Computed values

We ran HSE06 on a sheet of HfSn3Se2S6 (remark: doubtful: it includes the strain energy of another functional's geometry) and found that its energy of mixing from Sn2SeS3 and Hf2SeS3 as such sheets is 28.13 meV/atom.